We ran PBEsol ΔSCF on r2SCAN+rVV10 geometries on a surface Ti atom (bonded to 5 N, and to Cl of the adsorbate; level with the adsorbate-free surface's top heavy atom; one of 4 alike) beside intact adsorbed MoCl5 on bare TiN(100) (coverage 0.86 per nm²) (remark: its lab check passed, but had no case like this; may be in another magnetic state) and found that its XPS chemical shift of Ti 2p3/2 from the substrate component is 0.08 eV. When a surface Ti atom (bonded to 8 Si, and to 2 C of the adsorbate; level with the adsorbate-free surface's top heavy atom) beside intact adsorbed thiophene on clean (001)-oriented C54 TiSi2 surface (coverage 0.64 per nm²) is calculated with RPBE ΔSCF on r2SCAN+rVV10 geometries (remark: its lab check passed, but had no case like this; the thin slab distorts; the surface is metastable, as it has a lower form), the XPS chemical shift of Ti 2p3/2 from the substrate component is 0.41 eV.